{"compound": "clean W(110) vs. a-Si₃N₄, σ(NH₂) = 4.3 nm⁻², σ(NH) = 4.3 nm⁻²", "system": "initial uptake of bis(ethylbenzene)molybdenum after the inhibitor (dimethylamino)trimethylsilane (100 Pa; a full layer wherever it stays), P_prec = 10 Pa", "method": "transition-state theory on rev-vdW-DF2//r2SCAN+rVV10 (no better than guessing on published processes)", "remark": "this method missed its lab check on sticking probabilities; first steps on ideal surfaces, not a film's selectivity; one patch of a glass that a learned potential made; the slab has a lower form; this approach missed its lab check on selectivity; uptake on Si3N4 is rough; uptake on W(110) is rough", "log10 of the uptake rate ratio of W(110) to Si₃N₄ at 150 °C": 3.7, "log10 of the uptake rate ratio of W(110) to Si₃N₄ at 250 °C": 3.0, "log10 of the uptake rate ratio of W(110) to Si₃N₄ at 350 °C": 2.5}